DFT results

PBE gives monoclinic RuNiCu2 [Cm] (-1% (100) biaxial strain) a net spin moment of 0.12 μ_B/atom.
PBEsol predicts that hexagonal CoNi4Cu5 [P-6m2] (+3% (0001) biaxial strain) (remark: doubtful) has a net spin moment of 0.19 μ_B/atom.
LDA predicts that tetragonal SmPd2Ga2 [I4/mmm] (+1% (110) biaxial strain) has a net spin moment of 1.19 μ_B/atom.
LDA predicts that CsCl-type AuMn (remark: not the ground state) has a net spin moment of 2.00 μ_B/atom.
PBE predicts that tetragonal Fe5CoPtNi [P4/mmm] has a net spin moment of 1.91 μ_B/atom.
PBEsol predicts that orthorhombic K2OsCl4Br2 [Imm2] (at a pressure of 1 GPa) has a net spin moment of 0.22 μ_B/atom.
LDA predicts that trigonal MoReS3Se [P3m1] has a net spin moment of 0.01 μ_B/atom.
PBE predicts that L21 MnCo2Sb has a net spin moment of 1.50 μ_B/atom.
r2SCAN predicts that MnFe7B4 [Cmm2] has a net spin moment of 1.46 μ_B/atom.
WC gives an ultrathin sheet of Hf2VSe6 (biaxial strain ε_∥ = +1.2%) a net spin moment of 0.13 μ_B/atom.
SCAN predicts that monoclinic VNbO4 [Pc] has a net spin moment of 0.33 μ_B/atom.
PBE gives tetragonal Ba2TiCrO6 [P4/mmm] a net spin moment of 0.20 μ_B/atom.